DFT results

## In2PAs (Ima2)
PBEsol results
ρ_calc: 5.201 g/cm³
average nearest-neighbour interatomic distance: 2.572 Å
lattice parameter a: 8.461 Å
lattice constant b: 8.465 Å
c: 11.97 Å

## Co3 Ni1 Si1 Sn1 (No. 156), at the lattice parameters of Co3NiSiGe
PBE results
calculated Eg: 0.00 eV

## Hg1 S1 Se1 Zn1 (No. 160), under biaxial strain of -1% in the (0001) plane
PBEsol results
V/N: 23.5 Å³/atom

## Au2 In1 Pd1 Sn4 (No. 10), +1.5% biaxial (001) strain at constant perpendicular cell length
PBEsol results
electronic DOS in a window of about ±0.2 eV centered on the Fermi energy: 0.431 states/eV per atom
total energy per atom referenced to zero strain: 5.020 meV per atom
mean in-plane stress σ∥ (positive = tensile): 2.292 GPa